DFT results

Within DFT (r2SCAN), scheelite-type ZrGeO₄ is found to have a band edge's slope at 300 K (valence edge at a fixed lattice) of 0.39 meV/K, a band edge's zero point shift (valence edge at a fixed lattice) of 304 meV and a band edge's shift at 300 K (valence edge at a fixed lattice) of 363 meV.

Within DFT (r2SCAN), Ba₂Zn₂O₂TeSe [P3m1, #156] (remark: signs depend on the cell's orientation) is found to have a piezoelectric strain coefficient (d15) of -10.1 pC/N, a piezoelectric strain coefficient (d22) of 2.5 pC/N, a piezoelectric strain coefficient (d31) of -0.4 pC/N and a piezoelectric strain coefficient (d33) of -1.3 pC/N.

Within DFT (r2SCAN), Zn₂Ga₂O₅ [R3m, #160] is found to have a vibrational free energy (50 K) of 65 meV/atom, a vibrational free energy (100 K) of 64 meV/atom, a vibrational free energy (200 K) of 55 meV/atom, a vibrational free energy (298 K) of 38 meV/atom, a vibrational free energy (600 K) of -48 meV/atom and a vibrational free energy (1000 K) of -219 meV/atom.

α-La₂W₂O₉ (at T = 300 K) was studied in DFT (r2SCAN), where its median free path (heat carriers) equals 9.4 nm, its median speed (heat carriers) equals 2.2 km/s and its median lifetime (heat carriers) equals 4.0 ps.

Within DFT (r2SCAN), Bi₄Ti₃O₁₂ [Cc, #9] is found to have a formation energy of -2.29 eV/atom.

Within hybrid DFT (HSE06), electrons in TlPrTe2 [R-3m] is found to have a Seebeck coefficient at 300 K (doping 1e+18 per cm³) of -568 μV/K, a Seebeck coefficient at 300 K (doping 1e+19 per cm³) of -371 μV/K, a Seebeck coefficient at 300 K (doping 1e+20 per cm³) of -185 μV/K and a Seebeck coefficient at 300 K (doping 1e+21 per cm³) of -55 μV/K.

Within r2SCAN with spin–orbit coupling, electrons in ordered Hf₀.₇₅Zr₀.₂₅O₂ [P1̄, #2] is found to have a highest power factor over relaxation time (300 K) of 7.8 ×10¹⁰ W/(m K² s), a highest power factor over relaxation time (600 K) of 18 ×10¹⁰ W/(m K² s) and a highest power factor over relaxation time (900 K) of 27 ×10¹⁰ W/(m K² s).

Sc₄Sb₃Se [Cmmm, #65] was studied in DFT (r2SCAN), where its plasma energy equals 3.5 eV, its root mean square Fermi speed equals 0.62 ×10⁶ m/s, its coupling weighted logarithmic mean phonon energy equals 19 meV, its coupling weighted root mean square phonon energy equals 21 meV, its lambda times mean square phonon energy equals 85 meV² and its phonon energy below which half of lambda lies equals 22 meV.